First-principles data

β-gallium(III) oxide, vacancy on the O sublattice neighboring a Li-for-Ga substitution, mean bond lengths 1.84 Å to the 4 O neighbours of the Ga site and 1.91 Å to the 3 Ga neighbours of the O site, net magnetization 1 μB at charge +1 and 0 μB at charge 0 by DFT-r2SCAN (remark: the host also self-traps holes; from an extrapolated curve; such barriers missed their lab check, and real ones can be far lower) → height of the crossing point above the initial-state minimum in the configuration coordinate diagram, hole capture at q = 0 0.09 eV, Marcus hole-capture barrier, q = 0 0.13 eV
wurtzite gallium nitride (P63mc, #186), vacancy on the Ga sublattice neighboring an Al-for-Ga substitution, spin state with total moment 3 μB for defect charge 0 and 2 μB for defect charge -1 by DFT-HSE06 (remark: the spin is unsure; such barriers missed their lab check, and real ones can be far lower) → height of the crossing point above the initial-state minimum in the configuration coordinate diagram, hole capture at q = -1 0.71 eV, Marcus hole-capture barrier, q = -1 0.45 eV
zinc-blende GaP (F-43m), Rh on Ga's site, net spin 1 μB at charge +1 and 0 μB at charge 0 by DFT-r2SCAN (remark: the spin is unsure; a lower electronic state was found; the carrier changes its orbital on the way; from an extrapolated curve; such barriers missed their lab check, and real ones can be far lower) → height of the crossing point above the initial-state minimum in the configuration coordinate diagram, hole capture at q = 0 0.04 eV
monoclinic zirconium dioxide (P21/c, #14), Ir-for-Zr substitution, spin state with total moment 1 μB for defect charge -2 and 0 μB for defect charge -3 by DFT-r2SCAN (remark: one charge is never the lowest (negative U); the host also self-traps holes; from an extrapolated curve; such barriers missed their lab check, and real ones can be far lower) → height of the crossing point above the initial-state minimum in the configuration coordinate diagram, hole capture at q = -3 1.89 eV
4H-silicon carbide, C interstitial neighboring a S-for-C substitution, at a hexagonal (h) C lattice site, total spin moment 0 μB in the +2 charge state and 1 μB in the +1 charge state by HISS (remark: it has rearranged away from the named sites; the pair isn't bound at some charges; the carrier changes its orbital on the way; such barriers missed their lab check, and real ones can be far lower) → height of the crossing point above the initial-state minimum in the configuration coordinate diagram, hole capture at q = +1 0.22 eV, Marcus hole-capture barrier, q = +1 0.14 eV
diamond cubic Si (Fd-3m), Ge on Si's site next to interstitial Si, net spin 1 μB at charge +1 and 0 μB at charge 0, in a metastable form at charge 0 by DFT-HSE06 (remark: one charge is never the lowest (negative U); it has rearranged away from the named sites; the carrier changes its orbital on the way; one vibration describes it poorly; from an extrapolated curve; such barriers missed their lab check, and real ones can be far lower) → height of the crossing point above the initial-state minimum in the configuration coordinate diagram, electron capture at q = +1 0.14 eV, height of the crossing point above the initial-state minimum in the configuration coordinate diagram, hole capture at q = 0 0.01 eV
hexagonal lanthana (P-3m1, #164), C-for-La substitution, spin state with total moment 0 μB for defect charge -1 and 1 μB for defect charge -2, metastable form of the defect at charge -1 by DFT-HSE06 (remark: it has rearranged away from the named sites; one charge is never the lowest (negative U); the same atoms are lower as another defect; from an extrapolated curve; such barriers missed their lab check, and real ones can be far lower) → height of the crossing point above the initial-state minimum in the configuration coordinate diagram, electron capture at q = -1 0.03 eV, Marcus barrier for electron capture in charge state -1 0.04 eV
cubic scandia, Al-for-Sc substitution, Sc site surrounded by 6 O atoms averaging 2.12 Å away, m_tot(q = 0) = 0 μB, m_tot(q = -1) = 1 μB by DFT-HSE06 (remark: from an extrapolated curve; such barriers missed their lab check, and real ones can be far lower) → height of the crossing point above the initial-state minimum in the configuration coordinate diagram, electron capture at q = 0 0.24 eV, Marcus barrier for electron capture in charge state 0 0.25 eV
wurtzite aluminum nitride, Sb-for-N substitution, spin state with total moment 2 μB for defect charge +2 and 1 μB for defect charge +1 by DD-r²SCAN (remark: the spin is unsure; from an extrapolated curve; such barriers missed their lab check, and real ones can be far lower) → height of the crossing point above the initial-state minimum in the configuration coordinate diagram, hole capture at q = +1 0.58 eV
Si2N2O (Cmc21), Cu on Si's site, net spin 2 μB at charge -1 and 1 μB at charge -2 by DFT-r2SCAN (remark: from an extrapolated curve; such barriers missed their lab check, and real ones can be far lower) → height of the crossing point above the initial-state minimum in the configuration coordinate diagram, hole capture at q = -2 1.51 eV
β-silicon nitride (P63/m, #176), C-for-Si substitution neighboring a B-for-Si substitution, spin state with total moment 1 μB for defect charge -2 and 0 μB for defect charge -3 by HISS (remark: the pair isn't bound at some charges; one vibration describes it poorly; such barriers missed their lab check, and real ones can be far lower) → height of the crossing point above the initial-state minimum in the configuration coordinate diagram, electron capture at q = -2 0.45 eV, Marcus barrier for electron capture in charge state -2 0.12 eV, Marcus hole-capture barrier, q = -3 0.79 eV
IGZO (P2/m, #10), vacancy on the Ga sublattice neighboring a W-for-In substitution, cation-ordered structure, In site coordinated by 6 O, average distance 2.19 Å, total magnetic moment 2 μB for q = +2 and 1 μB for q = +1 by DFT-r2SCAN (remark: one charge would lose its carrier to a band; such barriers missed their lab check, and real ones can be far lower) → height of the crossing point above the initial-state minimum in the configuration coordinate diagram, electron capture at q = +2 1.25 eV, height of the crossing point above the initial-state minimum in the configuration coordinate diagram, hole capture at q = +1 0.16 eV
alpha-aluminum oxide, Re-for-Al substitution, spin state with total moment 1 μB for defect charge -3 and 0 μB for defect charge -4 by HISS (remark: one charge is never the lowest (negative U); an unsure charge correction; such barriers missed their lab check, and real ones can be far lower) → height of the crossing point above the initial-state minimum in the configuration coordinate diagram, electron capture at q = -3 0.10 eV, Marcus barrier for electron capture in charge state -3 0.04 eV
alpha-quartz silica, C-for-O substitution neighboring an As-for-Si substitution, spin state with total moment 1 μB for defect charge 0 and 0 μB for defect charge -1 by DFT-HSE06 (remark: it has rearranged away from the named sites; such barriers missed their lab check, and real ones can be far lower) → height of the crossing point above the initial-state minimum in the configuration coordinate diagram, electron capture at q = 0 0.37 eV, Marcus barrier for electron capture in charge state 0 0.37 eV
zincblende SiGe (F-43m, #216), H interstitial defect neighboring a Ga-for-Si substitution, alloy with ordered site occupancy, spin-only moment 1 μ_B at charge state -1, 0 μ_B at charge state -2, higher-energy metastable configuration at charge state -1 by DD-r²SCAN (remark: one charge is never the lowest (negative U); the pair isn't bound at some charges; depends on the cell's size; from an extrapolated curve; such barriers missed their lab check, and real ones can be far lower) → height of the crossing point above the initial-state minimum in the configuration coordinate diagram, hole capture at q = -2 0.53 eV
CuAu-I ordered InGaAs2 (P-4m2), Ta on Ga's site, net spin 0 μB at charge +2 and 1 μB at charge +1 by DFT-r2SCAN (remark: such barriers missed their lab check, and real ones can be far lower) → height of the crossing point above the initial-state minimum in the configuration coordinate diagram, electron capture at q = +2 0.07 eV, Marcus barrier for electron capture in charge state +2 0.07 eV, height of the crossing point above the initial-state minimum in the configuration coordinate diagram, hole capture at q = +1 0.02 eV, Marcus hole-capture barrier, q = +1 0.02 eV
monoclinic hafnia, Ti-for-Hf substitution neighboring a F-for-O substitution, O site surrounded by 3 Hf atoms averaging 2.08 Å away, m_tot(q = 0) = 1 μB, m_tot(q = -1) = 2 μB by DD-r²SCAN (remark: from an extrapolated curve; such barriers missed their lab check, and real ones can be far lower) → height of the crossing point above the initial-state minimum in the configuration coordinate diagram, electron capture at q = 0 0.03 eV
HfZrO4 (Pc), C on O's site next to interstitial H, on the O site with 1 Hf + 2 Zr neighbours at a mean 2.11 Å, net spin 0 μB at charge +1 and 1 μB at charge 0 by DFT-HSE06 (remark: a lower electronic state was found; one charge is never the lowest (negative U); the carrier changes its orbital on the way; one vibration describes it poorly; from an extrapolated curve; such barriers missed their lab check, and real ones can be far lower) → height of the crossing point above the initial-state minimum in the configuration coordinate diagram, electron capture at q = +1 0.13 eV, Marcus barrier for electron capture in charge state +1 0.03 eV
hafnium silicate (I41/amd, #141), La-for-Hf substitution, spin state with total moment 2 μB for defect charge +1 and 1 μB for defect charge 0 by DFT-r2SCAN (remark: less sure for a partly filled level; one charge would lose its carrier to a band; depends on the cell's size; such barriers missed their lab check, and real ones can be far lower) → height of the crossing point above the initial-state minimum in the configuration coordinate diagram, hole capture at q = 0 0.15 eV, Marcus hole-capture barrier, q = 0 0.15 eV
zincblende gallium arsenide, vacancy on the As sublattice neighboring a Sn-for-Ga substitution, spin state with total moment 1 μB for defect charge +1 and 0 μB for defect charge 0, metastable form of the defect at charge +1 by DFT-r2SCAN (remark: one charge is never the lowest (negative U); one vibration describes it poorly; such barriers missed their lab check, and real ones can be far lower) → height of the crossing point above the initial-state minimum in the configuration coordinate diagram, electron capture at q = +1 0.06 eV
cubic BAs (F-43m), Ni on B's site, net spin 3 μB at charge 0 and 2 μB at charge -1 by DD-r²SCAN (remark: the carrier changes its orbital on the way; from an extrapolated curve; such barriers missed their lab check, and real ones can be far lower) → height of the crossing point above the initial-state minimum in the configuration coordinate diagram, electron capture at q = 0 1.77 eV, height of the crossing point above the initial-state minimum in the configuration coordinate diagram, hole capture at q = -1 0.60 eV
cubic indium phosphide (F-43m, #216), Tc-for-In substitution, spin state with total moment 2 μB for defect charge +2 and 1 μB for defect charge +1 by DD-r²SCAN (remark: such barriers missed their lab check, and real ones can be far lower) → height of the crossing point above the initial-state minimum in the configuration coordinate diagram, hole capture at q = +1 0.00 eV, Marcus hole-capture barrier, q = +1 0.00 eV
2H-molybdenum disulphide, H interstitial defect, spin state with total moment 0 μB for defect charge +1 and 1 μB for defect charge 0 by DFT-HSE06 (remark: one vibration describes it poorly; such barriers missed their lab check, and real ones can be far lower) → height of the crossing point above the initial-state minimum in the configuration coordinate diagram, hole capture at q = 0 0.10 eV
zirconium silicate (I41/amd, #141), vacancy on the Zr sublattice, spin state with total moment 1 μB for defect charge -3 and 0 μB for defect charge -4 by DFT-HSE06 (remark: one charge is never the lowest (negative U); the carrier changes its orbital on the way; from an extrapolated curve; such barriers missed their lab check, and real ones can be far lower) → height of the crossing point above the initial-state minimum in the configuration coordinate diagram, hole capture at q = -4 0.05 eV
wurtzite zinc oxide (P63mc, #186), Se-for-O substitution, spin state with total moment 1 μB for defect charge +1 and 0 μB for defect charge 0 by DD-r²SCAN (remark: the carrier changes its orbital on the way; from an extrapolated curve; such barriers missed their lab check, and real ones can be far lower) → height of the crossing point above the initial-state minimum in the configuration coordinate diagram, hole capture at q = 0 0.01 eV
antiferrodistortive STO, Os-for-Ti substitution, spin state with total moment 2 μB for defect charge +2 and 3 μB for defect charge +1 by DFT-HSE06 (remark: the carrier changes its orbital on the way; depends on the cell's size; may include a distortion of the host itself; such barriers missed their lab check, and real ones can be far lower) → height of the crossing point above the initial-state minimum in the configuration coordinate diagram, electron capture at q = +2 0.37 eV, Marcus barrier for electron capture in charge state +2 0.38 eV, Marcus hole-capture barrier, q = +1 0.04 eV
MgO (Fm-3m), Ag on Mg's site, net spin 1 μB at charge 0 and 0 μB at charge -1 by HISS (remark: such barriers missed their lab check, and real ones can be far lower) → height of the crossing point above the initial-state minimum in the configuration coordinate diagram, electron capture at q = 0 1.56 eV, Marcus barrier for electron capture in charge state 0 1.82 eV, Marcus hole-capture barrier, q = -1 0.56 eV